| formula | system | functional | remark | bond dissociation energy at 0 K [eV] |
|---|---|---|---|---|
| the gas-phase dissociation Hdmpd → CH3CCHC(CH2)CH3 + CH3 | parent molecule: 2,4-dimethyl-1,3-pentadiene | CCSD(T)//ωB97X-D3(BJ) | not checked against measurements | 4.07 |
| dissociation of SiH₂BrI into SiH₂Br and I in the gas phase | - | PBE0-D3(BJ)//ωB97X-D3(BJ) | not checked against measurements | 3.10 |
| gas-phase dissociation RhCp(CO)(PMe3) → Rh(CO)(PMe3) + Cp | - | PBE0-D3(BJ)//ωB97X-D3(BJ) | not checked against measurements | 3.69 |
| the gas-phase dissociation GaFBr → GaF + Br | - | r2SCAN-D4//ωB97X-D3(BJ) | not checked against measurements | 1.59 |
| dissociation of GeH₂(NH₂) into GeH(NH₂) and H in the gas phase | - | CCSD(T)//ωB97X-D3(BJ) | not checked against measurements | 1.68 |
| gas-phase dissociation InCl(NMe2) → In(NMe2) + Cl | - | ωB97M-V//ωB97X-D3(BJ) | not checked against measurements | 2.47 |
| gas-phase dissociation MoCl3(NEt2) → MoCl2(NEt2) + Cl | - | ωB97M-V//ωB97X-D3(BJ) | not checked against measurements | 3.36 |
| the gas-phase dissociation Ga(NEtMe)2 → Ga(NEtMe) + NEtMe | - | ωB97M-V//ωB97X-D3(BJ) | not checked against measurements | 0.94 |
| gas-phase dissociation Ru(allyl)I → Ru(allyl) + I | - | PBE0-D3(BJ)//ωB97X-D3(BJ) | not checked against measurements | 3.11 |
| gas-phase dissociation SiF(NMe2)2 → Si(NMe2)2 + F | - | ωB97M-V//ωB97X-D3(BJ) | not checked against measurements | 4.53 |
| gas-phase dissociation InCl2(Me-amd) → InCl2 + Me-amd | Me-amd: N,N'-dimethylacetamidinato | PBE0-D3(BJ)//ωB97X-D3(BJ) | not checked against measurements | 3.35 |
| gas-phase dissociation Mo(EtCp)(CO)2(NO) → Mo(EtCp)(CO)(NO) + CO | - | ωB97M-V//ωB97X-D3(BJ) | not checked against measurements | 2.03 |
| CF₃CH₂ + CF₃ dissociation channel of the isolated CF₃CH₂CF₃ molecule | parent molecule: 1,1,1,3,3,3-hexafluoropropane | B2GP-PLYP-D3(BJ)//ωB97X-D3(BJ) | not checked against measurements | 4.06 |
| the gas-phase dissociation Mo(C6H6) → Mo + C6H6 | - | ωB97M-V//ωB97X-D3(BJ) | not checked against measurements | 1.18 |
| bond scission in a free Al(NH₂) molecule yielding Al and NH₂ | - | PBE0-D3(BJ)//ωB97X-D3(BJ) | not checked against measurements | 4.21 |
| dissociation of BCl₃(NH₃) into BCl₂(NH₃) and Cl in the gas phase | - | CCSD(T)//ωB97X-D3(BJ) | not checked against measurements | 4.97 |
| gas-phase dissociation AsHEt → AsEt + H | - | r2SCAN-D4//ωB97X-D3(BJ) | not checked against measurements | 2.90 |
| HfH₃ + SH dissociation channel of the isolated HfH₃(SH) molecule | - | B2GP-PLYP-D3(BJ)//ωB97X-D3(BJ) | not checked against measurements | 4.37 |
| dissociation of GaHCl into GaCl and H in the gas phase | - | ωB97M-V//ωB97X-D3(BJ) | not checked against measurements | 0.92 |
| dissociation of MoCl₂Br into MoCl₂ and Br in the gas phase | - | CCSD(T)//ωB97X-D3(BJ) | not checked against measurements | 3.31 |
| the gas-phase dissociation PhPO3H2 → Ph + PO(OH)2 | parent molecule: phenylphosphonic acid | PBE0-D3(BJ)//ωB97X-D3(BJ) | not checked against measurements | 4.22 |
| the gas-phase dissociation TaCl(OH) → TaCl + OH | - | CCSD(T)//ωB97X-D3(BJ) | not checked against measurements; includes a large, rough spin-orbit shift; a ground state's spin is unsure | 5.56 |
| dissociation of PF₂ into PF and F in the gas phase | - | B2GP-PLYP-D3(BJ)//ωB97X-D3(BJ) | not checked against measurements | 5.05 |
| gas-phase dissociation WCp2H → WCp2 + H | - | ωB97M-V//ωB97X-D3(BJ) | not checked against measurements | 2.99 |